DFT results

r²SCAN predicts that C14 TaCr2 has a 5d-projected local density of states at the Fermi level per eV per tantalum atom of 0.47 and a 3d-projected local density of states at the Fermi level per eV per chromium atom of 0.83.

r²SCAN predicts that BaPd2Zn5 [Immm] has a 5d-projected local density of states at the Fermi level per eV per barium atom of 1.00, a 4d-projected local density of states at the Fermi level per eV per palladium atom of 0.15 and a 3d-projected local density of states at the Fermi level per eV per zinc atom of 0.007.